Simulation summary

Formula & Symmetry & System & Theory & Remark & Result \\
\hline
MgSi$_{2}$SrZn$_{2}$ & C2/m & - & HSE & - & DOS near E$_{F}$ (about ±0.4 eV) 0.111 states/eV per atom \\
Al$_{3}$Au$_{2}$Ba & C2/m & (110)-oriented surface, 4.2 Å film & GGA-PBEsol & - & work function φ 2.70 eV \\
ordered InAs$_{0.5}$Sb$_{0.5}$ & I$\bar{4}$2d & point defect S$_{As}$, 1 in 8 & optB88-vdW & - & ΔE$_{sub}$ -0.48 eV \\
Bi3AsS6 & Cmc21 & - & HSE & doubtful: a reported test of magnetic order or of stability may not show what is said of it & computed largest E$_{g}$ near the Fermi energy 2.019 eV; computed occupied-unoccupied gap 2.019 eV \\